Formula & Symmetry & System & Theory & Remark & Result \\
\hline
wurtzite beryllium oxide & - & boron-hydrogen pair (B_Be–H_i), charge -2, C1 symmetry, local vibrational mode: the highest of 3, mainly a stretch of B-H & r²SCAN & - & wave number within the harmonic approximation 3018 cm-1; harmonic LVM frequency ω after D-for-H substitution at the defect 2217 cm-1; harmonic LVM frequency for ¹⁰B instead of ¹¹B at the defect B site 3029 cm-1 \\
H:Si0.5Ge0.5(100)-2×1 with both atoms of every dimer singly H-terminated & - & band of the bend of GeH bonded to Ge and two Si (mixed with the bend of GeH bonded to three Si; 2 modes per cell) at the reacting site before the step Si-H* + MoO2Cl2 → Si-MoO2Cl* + HCl, lateral cell size 1.2 nm² & r2SCAN+rVV10 & one random arrangement of the alloy & intensity-weighted band centre (harmonic) 565 cm-1; harmonic band position after H → D exchange 403 cm-1 \\
gaseous CaF2⁻ & - & doublet, anion of: calcium difluoride & ωB97X-D3(BJ) & - & vibrational wavenumber in the harmonic approximation (mode 1 out of 3, lowest first) 132 cm-1; vibrational wavenumber in the harmonic approximation (mode 2 out of 3, lowest first) 462 cm-1; vibrational wavenumber in the harmonic approximation (mode 3 out of 3, lowest first) 497 cm-1 \\
pristine α-Al2O3(0001) & - & band of the rock of CH3 bonded to Si (mixed with the antisymmetric Si-C stretch of CH3 bonded to Si; the 3rd highest in wavenumber of 3 such; 2 modes per cell) at the reacting site after the step SiMe3(NMe2) → SiMe3* + NMe2*, lateral cell size 1.4 nm² & r2SCAN+rVV10 & such values missed their lab check in r2SCAN+rVV10; the product may have lower forms & intensity-weighted band centre (harmonic) 721 cm-1; harmonic band position after H → D exchange 554 cm-1 \\
HZO & No. 7 & gallium-hydrogen pair (Ga_Hf–H_i), polar orthorhombic phase, Hf and Zr in alternate (001) planes, charge -2, C1 symmetry, local vibrational mode: the 2nd highest of 3 & PBEsol at r2SCAN's lattice & the structure may be metastable in r2SCAN & wave number within the harmonic approximation 1324 cm-1 \\
H-terminated Si(110) (apart from the reaction site) & - & gain peak (mostly the Si-H stretch of SiH bonded to three Si) in the infrared difference spectrum (after less before, reacting groups only, field normal to the surface, 20 cm-1 line width) of the step Si2H6(g) → SiH3* + SiH3* (at two bonded surface atoms (bare Ge and bare Ge)), lateral cell size 1.3 nm² & r2SCAN+rVV10 & the product may have lower forms & wave number (harmonic) 2162 cm-1 \\
gaseous SiFI2 & - & name: fluorodiiodosilyl radical & ωB97X-D3(BJ) & - & vibrational wavenumber in the harmonic approximation (mode 1 out of 6, lowest first) 78 cm-1; vibrational wavenumber in the harmonic approximation (mode 2 out of 6, lowest first) 178 cm-1; vibrational wavenumber in the harmonic approximation (mode 3 out of 6, lowest first) 205 cm-1; vibrational wavenumber in the harmonic approximation (mode 4 out of 6, lowest first) 344 cm-1; vibrational wavenumber in the harmonic approximation (mode 5 out of 6, lowest first) 448 cm-1; vibrational wavenumber in the harmonic approximation (mode 6 out of 6, lowest first) 882 cm-1 \\
alpha-quartz silica & No. 154 & silicon-site carbon (C_Si), charge +1, C1 symmetry, local vibrational mode: the highest of 2 & r²SCAN & its lab check passed, but had no case like this & wave number within the harmonic approximation 1531 cm-1; harmonic frequency with ¹³C substituted for ¹²C at the defect C atom 1491 cm-1; harmonic LVM frequency with one ¹⁶O located 1.27 Å from the defect C replaced by ¹⁸O 1518 cm-1 \\